Calculated properties

compound	system	method	remark	result
a shorted capacitor of tetragonal (P4mm) PbTiO3 (001) between Pt(001) electrodes	17 cation planes thick, ending in PbO, fcc Pt strained to fit the film, abrupt single-domain model	PBEsol on r²SCAN+rVV10 geometries	the same calculation in r2SCAN+rVV10 missed its lab check; includes any change in the interface's bonding	change in the electron barrier on polarization switching (pointing away from the electrode minus toward it) 0.37 eV
a shorted capacitor of polar (Pca21) Hf0.5Zr0.5O2 (001) between W(110) electrodes	8 cation planes thick, ordered alloy, bcc W strained to fit the film, abrupt single-domain model, polarization counted from cubic fluorite, with Al in place of all the outermost cations and 1/2 O removed for each outermost cation at its top interface, at the top electrode	r²SCAN+rVV10	this method missed its lab check; includes any change in the interface's bonding	change in the electron barrier on polarization switching (pointing away from the electrode minus toward it) 0.95 eV; change in the electron barrier on polarization switching (pointing away from the electrode minus toward it, scaled to a thick film) 0.99 eV; effective screening length 0.080 Å
shorted FeCAP made of (111)-oriented Pca21 Hf0.5Zr0.5O2 and Ru(0001) electrodes	6 cation planes thick, ordered alloy, hcp Ru strained to fit the film, abrupt single-domain model, polarization counted from cubic fluorite, with Al in place of all the outermost cations and 1/2 O removed for each outermost cation at its top interface, at the bottom electrode	r²SCAN+rVV10	this method missed its lab check; includes any change in the interface's bonding	change in the electron barrier on polarization switching (pointing away from the electrode minus toward it) -0.19 eV; change in the electron barrier on polarization switching (pointing away from the electrode minus toward it, scaled to a thick film) -0.19 eV; effective screening length -0.026 Å
MFM capacitor at V = 0 (film: Pca21 Hf0.5Zr0.5O2 (001), both electrodes: VN (111) with V termination)	thickness: 8 cation planes, alloy: ordered, electrodes: VN (B1) strained to the film, model: abrupt single-domain, P reference: cubic fluorite	RPBE on r²SCAN+rVV10 geometries	the same calculation in r2SCAN+rVV10 missed its lab check; includes any change in the interface's bonding	change in the electron barrier on polarization switching (pointing away from the electrode minus toward it) -0.32 eV
shorted capacitor of wurtzite Al0.67Sc0.33N (0001) on Ti-ended TiN(111) and under Al(111)	8 cation planes thick, ordered alloy with zigzag chains of the rarer cation, rock-salt TiN and fcc Al strained to fit the film, abrupt single-domain model, at the bottom electrode	PBEsol with a finer k-mesh on r²SCAN+rVV10 geometries	the same calculation in r2SCAN+rVV10 missed its lab check; the bottom electrode is strained by up to 5.6%; an electrode reconstructed; includes any change in the interface's bonding	change in the electron barrier on polarization switching (pointing away from the electrode minus toward it) -1.10 eV
shorted ZrO2-based FeCAP (Pca21 phase, (111) orientation) with Ni(111) electrodes	single-domain slab with 6 cation planes, fcc nickel strained to fit it, atomically abrupt interfaces, polarization measured from the cubic fluorite structure	LDA on r²SCAN+rVV10 geometries	the same calculation in r2SCAN+rVV10 missed its lab check; includes any change in the interface's bonding	change in the electron barrier on polarization switching (pointing away from the electrode minus toward it) -0.03 eV
wurtzite Al0.67Sc0.33N(0001) film sandwiched between two Al(111) electrodes under short-circuit boundary conditions	8 cation planes thick, ordered alloy with zigzag chains of the rarer cation, fcc Al strained to fit the film, abrupt single-domain model, with 2/3 N added for each outermost cation at its top interface, at the bottom electrode	PBEsol with a finer k-mesh on r²SCAN+rVV10 geometries	the same calculation in r2SCAN+rVV10 missed its lab check; an electrode reconstructed; includes any change in the interface's bonding	change in the electron barrier on polarization switching (pointing away from the electrode minus toward it) -0.07 eV
a shorted capacitor of tetragonal (P4mm) PbTiO3 (001) between Co-ended CoAl(001) electrodes	17 cation planes thick, ending in TiO2, CsCl-type CoAl strained to fit the film, abrupt single-domain model	RPBE on r²SCAN+rVV10 geometries	the same calculation in r2SCAN+rVV10 missed its lab check; carriers spilled into the film in r2SCAN+rVV10, so barriers and fields reflect a pinned band edge, not the interface; includes any change in the interface's bonding	change in the electron barrier on polarization switching (pointing away from the electrode minus toward it) 1.04 eV
MFM capacitor at V = 0 (film: Pca21 Hf0.5Zr0.5O2 (001), both electrodes: TiN (111) with Ti termination)	8 cation planes thick, ordered alloy, rock-salt TiN strained to fit the film, abrupt single-domain model, polarization counted from cubic fluorite, with 1/2 F added for each outermost cation at its top interface, at the bottom electrode	spin-polarized r²SCAN+rVV10 on geometries relaxed without spin	the same calculation in r2SCAN+rVV10 missed its lab check; sensitive to spin; includes any change in the interface's bonding	change in the electron barrier on polarization switching (pointing away from the electrode minus toward it) 0.36 eV
wurtzite AlN(0001) film sandwiched between two W(111) electrodes under short-circuit boundary conditions	8 cation layers thick, bcc W strained to match the film, abrupt interfaces, single domain	r²SCAN+rVV10	this method missed its lab check; includes any change in the interface's bonding	change in the electron barrier on polarization switching (pointing away from the electrode minus toward it) 0.24 eV; change in the electron barrier on polarization switching (pointing away from the electrode minus toward it, scaled to a thick film) 0.24 eV; effective screening length 0.008 Å
a shorted capacitor of wurtzite GaN (0001) between N-ended WN(0001) electrodes	8 cation planes thick, NiAs-type WN strained to fit the film, abrupt single-domain model	RPBE on r²SCAN+rVV10 geometries	the same calculation in r2SCAN+rVV10 missed its lab check; an electrode reconstructed; includes any change in the interface's bonding	change in the electron barrier on polarization switching (pointing away from the electrode minus toward it) -0.05 eV
wurtzite AlN(0001) film sandwiched between two Cu(110) electrodes under short-circuit boundary conditions	8 cation layers thick, fcc Cu strained to match the film, abrupt interfaces, single domain	PBEsol with a finer k-mesh on r²SCAN+rVV10 geometries	the same calculation in r2SCAN+rVV10 missed its lab check; includes any change in the interface's bonding	change in the electron barrier on polarization switching (pointing away from the electrode minus toward it) 1.07 eV
MFM capacitor at V = 0 (film: Pca21 Hf0.5Zr0.5O2 (001), both electrodes: TaC (111) with C termination)	8 cation planes thick, ordered alloy, rock-salt TaC strained to fit the film, single domain, polarization counted from cubic fluorite	TASK on r²SCAN+rVV10 geometries	the same calculation in r2SCAN+rVV10 missed its lab check; an electrode reconstructed; an interface reacted; includes any change in the interface's bonding	change in the electron barrier on polarization switching (pointing away from the electrode minus toward it) -0.20 eV
MFM capacitor at V = 0 (film: Pca21 Hf0.5Zr0.5O2 (001), both electrodes: TaN (111) with Ta termination)	thickness: 8 cation planes, alloy: ordered, electrodes: TaN (B1) strained to the film, model: abrupt single-domain, P reference: cubic fluorite	TASK on r²SCAN+rVV10 geometries	the same calculation in r2SCAN+rVV10 missed its lab check; an electrode reconstructed; includes any change in the interface's bonding	change in the electron barrier on polarization switching (pointing away from the electrode minus toward it) -0.74 eV
short-circuited WN/wz-AlN/WN heterostructure (W-terminated electrodes, all layers (0001)-oriented)	8 cation layers thick, NiAs-type WN strained to match the film, abrupt interfaces, single domain	r²SCAN+rVV10	this method missed its lab check; includes any change in the interface's bonding	change in the electron barrier on polarization switching (pointing away from the electrode minus toward it) -0.74 eV; change in the electron barrier on polarization switching (pointing away from the electrode minus toward it, scaled to a thick film) -0.72 eV; effective screening length -0.024 Å
shorted parallel-plate capacitor made of (0001)-oriented WZ GaN and (111)-oriented, hafnium-terminated HfN electrodes	t = 8 cation layers, B1 HfN strain-matched to the film, single-domain state	r²SCAN+rVV10	this method missed its lab check; an interface reacted; a band edge is near the Fermi level in r2SCAN+rVV10, so carriers may spill into the film; includes any change in the interface's bonding	change in the electron barrier on polarization switching (pointing away from the electrode minus toward it) 1.25 eV; change in the electron barrier on polarization switching (pointing away from the electrode minus toward it, scaled to a thick film) 1.32 eV; effective screening length 0.043 Å
shorted FeCAP made of (111)-oriented Pca21 ZrO2 and Ru(0001) electrodes	t = 6 cation layers, hcp Ru strained to film, monodomain, abrupt interfaces, P = 0 for cubic fluorite	TASK on r²SCAN+rVV10 geometries	the same calculation in r2SCAN+rVV10 missed its lab check; includes any change in the interface's bonding	change in the electron barrier on polarization switching (pointing away from the electrode minus toward it) -0.24 eV
wurtzite AlN(0001) film sandwiched between two Ir(001) electrodes under short-circuit boundary conditions	8 cation layers thick, fcc Ir strained to match the film, abrupt interfaces, single domain	TASK on r²SCAN+rVV10 geometries	the same calculation in r2SCAN+rVV10 missed its lab check; includes any change in the interface's bonding	change in the electron barrier on polarization switching (pointing away from the electrode minus toward it) -0.59 eV
shorted parallel-plate capacitor made of (0001)-oriented WZ AlN and (111)-oriented, tantalum-terminated TaC electrodes	8-cation-layer monodomain film, abrupt interfaces, NaCl-type TaC strained to match	LDA on r²SCAN+rVV10 geometries	the same calculation in r2SCAN+rVV10 missed its lab check; includes any change in the interface's bonding	change in the electron barrier on polarization switching (pointing away from the electrode minus toward it) 0.78 eV
a shorted capacitor of polar (Pca21) ZrO2 (111) between Si-ended NiSi2(111) electrodes	6 cation planes thick, fluorite-type NiSi2 strained to fit the film, abrupt single-domain model, polarization counted from cubic fluorite	PBEsol with a finer k-mesh on r²SCAN+rVV10 geometries	the same calculation in r2SCAN+rVV10 missed its lab check; the electrode is strained by up to 5.6%; includes any change in the interface's bonding	change in the electron barrier on polarization switching (pointing away from the electrode minus toward it) -0.32 eV
short-circuited thin-film capacitor of (001)-oriented P4mm BaTiO3 contacted by the RuO2 planes of two SrRuO3(001) electrodes	film: 17 cation layers, termination: BaO, biaxial strain: -1%, electrodes: SrRuO3 (cubic perovskite) strained to the film, model: abrupt single-domain	TASK on r²SCAN+rVV10 geometries	the same calculation in r2SCAN+rVV10 missed its lab check; sensitive to spin; a band edge is near the Fermi level in r2SCAN+rVV10, so carriers may spill into the film; includes any change in the interface's bonding	change in the electron barrier on polarization switching (pointing away from the electrode minus toward it) 1.09 eV
short-circuited Pd(001)/BaTiO3(001)/Pd(001) capacitor with a tetragonal P4mm film	17 cation planes thick, ending in BaO, fcc Pd strained to fit the film, abrupt single-domain model	TASK on r²SCAN+rVV10 geometries	the same calculation in r2SCAN+rVV10 missed its lab check; includes any change in the interface's bonding	change in the electron barrier on polarization switching (pointing away from the electrode minus toward it) 0.38 eV
wurtzite Al0.67Sc0.33N(0001) film sandwiched between two Pt(111) electrodes under short-circuit boundary conditions	8 cation planes thick, ordered alloy with zigzag chains of the rarer cation, fcc Pt strained to fit the film, abrupt single-domain model, with 1/3 N removed for each outermost cation at its top interface, at the top electrode	PBEsol on r²SCAN+rVV10 geometries	the same calculation in r2SCAN+rVV10 missed its lab check; a band edge may be pinned at the Fermi level; includes any change in the interface's bonding	change in the electron barrier on polarization switching (pointing away from the electrode minus toward it) 1.21 eV
a shorted capacitor of tetragonal (P4mm) PbTiO3 (001) between Cu(001) electrodes	17 cation planes thick, ending in PbO, fcc Cu strained to fit the film, abrupt single-domain model	PBEsol on r²SCAN+rVV10 geometries	the same calculation in r2SCAN+rVV10 missed its lab check; the electrode is strained by up to 8.7%; a band edge is near the Fermi level in r2SCAN+rVV10, so carriers may spill into the film; includes any change in the interface's bonding	change in the electron barrier on polarization switching (pointing away from the electrode minus toward it) 1.02 eV
shorted parallel-plate capacitor made of (0001)-oriented WZ AlN and (100)-oriented, oxygen-terminated IrO2 electrodes	single-domain film, 8 cation layers, strained rutile IrO2 contacts lattice-matched to the film	spin-polarized r²SCAN+rVV10 on geometries relaxed without spin	the same calculation in r2SCAN+rVV10 missed its lab check; an electrode reconstructed; an interface reacted; includes any change in the interface's bonding	change in the electron barrier on polarization switching (pointing away from the electrode minus toward it) 0.30 eV
short-circuited WN/wz-Al0.67Sc0.33N/WN heterostructure (N-terminated electrodes, all layers (0001)-oriented)	abrupt-interface single-domain slab with 8 cation planes, minority cations forming ordered zigzag chains, film lattice imposed in plane on NiAs-type WN	TASK on r²SCAN+rVV10 geometries	the same calculation in r2SCAN+rVV10 missed its lab check; an electrode reconstructed; a band edge is near the Fermi level in r2SCAN+rVV10, so carriers may spill into the film; includes any change in the interface's bonding	change in the electron barrier on polarization switching (pointing away from the electrode minus toward it) -0.46 eV
a shorted capacitor of wurtzite GaN (0001) between Ni(111) electrodes	8 cation planes thick, fcc Ni strained to fit the film, abrupt single-domain model	LDA on r²SCAN+rVV10 geometries	the same calculation in r2SCAN+rVV10 missed its lab check; includes any change in the interface's bonding	change in the electron barrier on polarization switching (pointing away from the electrode minus toward it) -0.45 eV
shorted FeCAP made of (001)-oriented Pca21 Hf0.5Zr0.5O2 and Mo(110) electrodes	8 cation planes thick, ordered alloy, bcc Mo strained to fit the film, abrupt single-domain model, polarization counted from cubic fluorite, with Y in place of all the outermost cations and 1/2 O removed for each outermost cation at its top interface, at the top electrode	LDA on r²SCAN+rVV10 geometries	the same calculation in r2SCAN+rVV10 missed its lab check; includes any change in the interface's bonding	change in the electron barrier on polarization switching (pointing away from the electrode minus toward it) 1.98 eV
MFM capacitor at V = 0 (film: Pca21 HfO2 (001), both electrodes: IrO2 (100) with O termination)	8 cation planes thick, rutile IrO2 strained to fit the film, abrupt single-domain model, polarization counted from cubic fluorite	r²SCAN+rVV10	this method missed its lab check; the electrode is strained by up to 5.1%; includes any change in the interface's bonding	change in the electron barrier on polarization switching (pointing away from the electrode minus toward it) 1.93 eV; change in the electron barrier on polarization switching (pointing away from the electrode minus toward it, scaled to a thick film) 3.48 eV; effective screening length 0.281 Å
shorted metal-insulator-metal capacitor with CoAl(110) electrodes and a wurtzite AlN(0001) dielectric	8 cation layers thick, CsCl-type CoAl strained to match the film, abrupt interfaces, single domain	spin-polarized r²SCAN+rVV10 on geometries relaxed without spin	the same calculation in r2SCAN+rVV10 missed its lab check; includes any change in the interface's bonding	change in the electron barrier on polarization switching (pointing away from the electrode minus toward it) -0.50 eV
a shorted capacitor of tetragonal (P4mm) PbTiO3 (001) between Ag(001) electrodes	17 cation planes thick, ending in TiO2, fcc Ag strained to fit the film, abrupt single-domain model	RPBE on r²SCAN+rVV10 geometries	the same calculation in r2SCAN+rVV10 missed its lab check; the electrode is strained by up to 5.0%; carriers spilled into the film in r2SCAN+rVV10, so barriers and fields reflect a pinned band edge, not the interface; includes any change in the interface's bonding	change in the electron barrier on polarization switching (pointing away from the electrode minus toward it) 1.10 eV
(0001)-oriented WZ AlN between two shorted SrRuO3(001) electrodes terminated by RuO2 planes	8 cation planes thick, cubic perovskite SrRuO3 strained to fit the film, single domain	TASK on r²SCAN+rVV10 geometries	the same calculation in r2SCAN+rVV10 missed its lab check; an electrode reconstructed; an interface reacted; sensitive to spin; includes any change in the interface's bonding	change in the electron barrier on polarization switching (pointing away from the electrode minus toward it) 0.92 eV